Calculated properties

| Crystal | System | Functional | Remark | Result |
|---|---|---|---|---|
| the reaction N2H4* → NH2NH* + H* on Ru(0001) precovered with 2.0 CH2CHCHCH2 per nm² | 1.02 nm² cell | harmonic transition-state theory on optB88-vdW//rev-vdW-DF2 | the same calculation in rev-vdW-DF2 missed its lab check on clean surfaces' barriers; any barrier to entering the layer is left out | common logarithm of the reaction probability per surface collision from the gas phase at 300 °C, layer blocking not included 0.0 |
| MoOCl₃* → MoOCl₂* + Cl* on Mo(110) precovered with 8.0 Cl/nm² | surface cell area 1.12 nm² | harmonic transition-state theory on optB88-vdW//rev-vdW-DF2 | the same calculation in rev-vdW-DF2 missed its lab check on clean surfaces' barriers; the barrier may be too high, as the path starts above the reactants' lowest state; may be too fast, as any rise to the separated fragments isn't counted | common logarithm of the reaction probability per surface collision from the gas phase at 300 °C, layer blocking not included -7.9 |
| reaction Rh(Me-amd)(CO)2* → Rh(CO)2* + Me-amd* on Rh(111) precovered with 23.5 B per nm² | 1.57 nm² cell, Me-amd: N,N'-dimethylacetamidinate | harmonic transition-state theory on RPBE//rev-vdW-DF2 | the layer has a lower arrangement that the search missed; the surface itself rearranges; the search may have missed a lower arrangement of the layer; DFT didn't follow the whole path; may be too fast, as any rise to the separated fragments isn't counted | log10 of the fraction of gas-phase collisions with the surface that lead to reaction at 300 °C -12.0 |
| the reaction SiH3Cl* → SiH3* + Cl* on Si-terminated tetragonal WSi2(112) precovered with 16.9 F per nm² | 1.24 nm² cell | harmonic transition-state theory on RPBE//rev-vdW-DF2 | the layer has a lower arrangement that the search missed; the surface itself rearranges; the layer rearranges into a higher form than its reference, and a lower one may exist; may include a further rebuilding of the surface | common logarithm of the reaction probability per surface collision from the gas phase at 300 °C, layer blocking not included -50.8 |
| splitting of surface-bound Al(CH₃)₂Cl into surface-bound Al(CH₃)₂ and Cl on the Al/Ni-terminated (110) face of NiAl already carrying 22.4 adsorbed nickel atoms per square nanometer | surface cell area 0.94 nm² | harmonic transition-state theory on optB88-vdW//rev-vdW-DF2 | the same calculation in rev-vdW-DF2 missed its lab check on clean surfaces' barriers; the surface itself rearranges; the layer rearranges into a higher form than its reference, and a lower one may exist | log10 of the fraction of gas-phase collisions with the surface that lead to reaction at 300 °C 0.0 |
| the reaction SiH2I2* → SiHI2* + H* on Si-terminated CoSi2(111) precovered with 6.3 CH2CHCH2 per nm² | 1.12 nm² cell | harmonic transition-state theory on RPBE//rev-vdW-DF2 | the surface itself rearranges; the layer rearranges into a higher form than its reference, and a lower one may exist; the search may have missed a lower arrangement of the layer; the barrier may be too low, as DFT didn't follow the whole path; may be too fast, as any rise to the separated fragments isn't counted | common logarithm of the reaction probability per surface collision from the gas phase at 300 °C, layer blocking not included -29.8 |
| reaction Ir(MeCp)(cod)* → Ir(MeCp)* + cod* on Ir(211) precovered with 1.1 (MeCp) per nm² | 1.82 nm² cell, cod: 1,5-cyclooctadiene | harmonic transition-state theory on RPBE//rev-vdW-DF2 | DFT didn't follow the whole path; may be too fast, as any rise to the separated fragments isn't counted | common logarithm of the reaction probability per surface collision from the gas phase at 300 °C, layer blocking not included -14.0 |
| reaction Cu(P(CH3)3)(Cp)* → Cu(Cp)* + P(CH3)3* on Al-terminated θ-CuAl2(001) precovered with 3.3 (Cp) per nm² | surface cell area 1.83 nm² | harmonic transition-state theory on RPBE//rev-vdW-DF2 | the barrier may be far too high, as the path may not begin at the reactant's lowest pose; the layer rearranges into a higher form than its reference, and a lower one may exist; the search may have missed a lower arrangement of the layer; may be too fast, as any rise to the separated fragments isn't counted | common logarithm of the reaction probability per surface collision from the gas phase at 300 °C, layer blocking not included -30.6 |
| the reaction AlH(CH3)2* → Al(CH3)2* + H* on Al/Co-terminated CoAl(110) precovered with 6.6 CH3 per nm² | 0.91 nm² cell | harmonic transition-state theory on r²SCAN+rVV10//rev-vdW-DF2 | the same calculation in rev-vdW-DF2 missed its lab check on clean surfaces' barriers; the slab's lower magnetic state isn't used | common logarithm of the reaction probability per surface collision from the gas phase at 300 °C, layer blocking not included 0.0 |
| reaction Pt(CH3)3(Cp)* → Pt(cyclo[CCHCHCHCH])(CH3)3* + H* on Si-terminated PtSi(011) (axes b < a < c) precovered with 17.7 Pt per nm² | surface cell area 1.58 nm² | harmonic transition-state theory on optB88-vdW//rev-vdW-DF2 | the same calculation in rev-vdW-DF2 missed its lab check on clean surfaces' barriers; the surface itself rearranges; may be too fast, as any rise to the separated fragments isn't counted | log10 of the fraction of gas-phase collisions with the surface that lead to reaction at 300 °C 0.0 |
| the reaction Si3H8* → SiH3SiHSiH3* + H* on Si-terminated C54-TiSi2(111) precovered with 4.4 CH3CH(CH3)O per nm² | 1.36 nm² cell | harmonic transition-state theory on optB88-vdW//rev-vdW-DF2 | the same calculation in rev-vdW-DF2 missed its lab check on clean surfaces' barriers; the layer has a lower arrangement that the search missed; the surface itself rearranges; counts from the reactant's rearranged layer; the top may be too high, as its layer is in a higher form than the reactant's; the search may have missed a lower arrangement of the layer | common logarithm of the reaction probability per surface collision from the gas phase at 300 °C, layer blocking not included -21.7 |
| reaction SiHCl₃* → SiCl₃* + H* on Ru/Si-terminated CsCl-type RuSi(110) with 16.5 Ru per nm² preadsorbed | surface cell area 0.97 nm² | harmonic transition-state theory on r²SCAN+rVV10//rev-vdW-DF2 | the same calculation in rev-vdW-DF2 missed its lab check on clean surfaces' barriers; the program warned about an electronic state; the saddle is mainly another motion than the bond's breaking; may be too fast, as any rise to the separated fragments isn't counted | log10 of the fraction of gas-phase collisions with the surface that lead to reaction at 300 °C 0.0 |